Q: What does DFT-r2SCAN give for an O atom (bonded to 2 In, 1 Ga and 1 Zn; 3.95 Å from the defect) at an O vacancy holding one H (charge -1; as H on metal; the missing O was bonded to 4 In; nearest metals In at 1.9 Å, In at 2.0 Å, In at 2.5 Å, In at 2.7 Å and Ga at 3.6 Å) in InGaZnO$_4$ in a low-density amorphous state at 5.53 g/cm³ (remark: not checked against measurements; a learned potential made the glass; metals trap two of the electrons, and in HSE06 such forms are almost never as stable as charge +1; includes a lasting rearrangement of the glass; without the cell's charged background, about 0.2 eV higher per unit of positive charge; with the core hole its sign may differ)?
A: The initial-state contribution to the O 1s binding energy shift from the average over O atoms in the defect-free film is 0.01 eV and the ΔE$_B$(O 1s, initial state) with respect to the same site in the defect-free cell is -0.03 eV.